Compound & Space group & Case & Method & Remark & Result \\
\hline
unpassivated germanium (100) in the p(2×2) tilted-dimer structure & - & O atom (in OH; bonded to H, and to Ge of the surface) of the adsorbed product of the step H2O → OH* + H* (H2O dissociates at a bond to H), adsorbate coverage of 0.78 per nm² & r²SCAN+rVV10 & the product may have lower forms & bonded O–H distance 0.96 Å; r(O_ads–Ge_surf) 1.80 Å; perpendicular height above the outermost heavy atom of the adsorbate-free substrate 1.2 Å \\
C & Fd-3m & Al on C's site next to interstitial H, net spin 0 μB at charge 0 and 1 μB at charge -1 & HISS & the pair isn't bound at some charges; other motions may carry the capture; one vibration describes it poorly; the carrier changes its orbital on the way; from an extrapolated curve; such barriers missed their lab check, and real ones can be far lower & Marcus-theory energy barrier to hole capture, initial charge -1 0.43 eV \\
HfC (hafnium carbide) & #225 & vacancy-assisted platinum migration, Hf-site substitutional–vacancy pair, vacancy also on the Hf site & DFT-r2SCAN & this method missed its lab check; an upper bound & activation energy of diffusion at a fixed vacancy concentration 3.92 eV \\
SiHMe3 adsorbed on a free monolayer of WS2 & - & molecularly adsorbed at 0.72 per nm² & rev-vdW-DF2//r²SCAN+rVV10 & not checked against measurements & adsorption energy, defined as E(adsorbate/surface) − E(surface) − E(free adsorbate) -0.33 eV \\
the gas-phase dissociation CrO2(OEt)2 → CrO(OEt)2 + O & - & - & r²SCAN-D4//ωB97X-D3(BJ) & not checked against measurements; the double hybrid and the other functionals disagree & D_0 5.33 eV \\
Ti GB diffusion in fcc Ir (along the Σ3(111)[1$\bar{1}$0] STGB) & - & - & DFT-r2SCAN & this method missed its lab check & Q ∥ [1$\bar{1}$0] (incl. any defect formation) 3.74 eV; Q ∥ [11$\bar{2}$] (incl. any defect formation) 3.74 eV; activation energy in the easiest direction minus the bulk value -0.70 eV; activation enthalpy of s·δ·D$_{gb}$ relative to volume diffusion, lowest-energy direction -0.83 eV \\
Si$_2$N$_2$O (amorphous, surface groups per nm²: 1.7 NH$_2$, 3.4 OH, 3.4 NH) & - & etch step (*N)(*O)2Si(NH2) + H2O(g) → (*O)2Si(NH2)(OH) + *NH (H2O breaking the Si-N back bond), reacting Si: initial d(Si-O) = 1.63, 1.64 Å, d(Si-N) = 1.71, 1.72 Å, 1.72 Å bond broken, 1.18 nm² supercell & r²SCAN+rVV10 & its edge-sharing tetrahedra may be unusually reactive; one patch of a glass that a learned potential made; one site of one small amorphous model; the surface is metastable, as it has a lower form & final-state length of the newly formed Si–O bond 1.67 Å; final-state length of the newly formed N–H bond 1.01 Å \\
*SiI$_3$N(CH$_3$)$_2$ → *SiI$_2$N(CH$_3$)$_2$ + *I on the Si/Ti-terminated Ti$_5$Si$_3$(0001) facet & - & - & optB88-vdW//rev-vdW-DF2 & not checked against measurements; the program warned about an electronic state & reaction energy with each species adsorbed separately -3.80 eV \\
ordered Mg$_{0.5}$Zn$_{0.5}$O & #26 & tantalum interstitial defect (Ta$_{i}$), alloy with ordered site occupancies & DFT-r2SCAN & this charge state isn't settled & Bader charge on Ta for defect charge state q = +5 2.99 e; Bader charge on Ta for defect charge state q = +3 2.57 e; Bader charge on Ta for defect charge state q = +1 2.35 e \\
intermediate state in Mo-O bond cleavage by HF(aq) in MoO$_3$ modeled as the cluster MoO$_2$(OH)-OMoO$_2$OH & - & 1 further explicit water, etchant at 1 mol/L, a path on which the metal first binds the new group; at this point: with the bond whole and a new group other than water on the metal & ωB97M-V/SMD//B3LYP-D4 & - & Wiberg bond order (WBO) of the molybdenum–oxygen bond to the leaving group 0.64; IAO partial charge of the central Mo 1.93 e; leaving-oxygen IAO charge -0.79 e; Wiberg bond index (WBI) for the new Mo-F bond 0.58 \\
amorphous As$_2$Se$_3$ network & - & one triplet O2 molecule, diffusion bottleneck in a single cell, its center 2.51 Å from the closest atom of the guest-free glass, closest contact d(O–As) = 2.64 Å & rev-vdW-DF2 on r²SCAN+rVV10 geometries & not checked against measurements; a learned potential made the glass; the search can miss sites where the gas takes an electron or reacts; what the saddle joins is unconfirmed; the barrier is only a lower bound for its path & percolation barrier for permeation through the glass, measured from the free gas 0.78 eV; migration energy E$_m$ (deepest site to the peak of the lowest-barrier path across the glass) 0.95 eV \\
formation of Mo(s), C$_6$H$_6$(g), 6 HCN(g) and 6 H$_2$(g) from Mo(C$_6$H$_6$)$_2$(g) and 3 N$_2$H$_4$(g) & - & - & rev-vdW-DF2 & this method missed its lab check, putting depositions too far uphill & reaction energy without zero-point or thermal corrections 5.74 eV; Gibbs free energy of reaction at 200 °C and 1 bar partial pressure of each gas -2.21 eV; Gibbs free energy of reaction at 300 °C and 1 bar partial pressure of each gas -3.52 eV; Gibbs free energy of reaction at 400 °C and 1 bar partial pressure of each gas -4.84 eV \\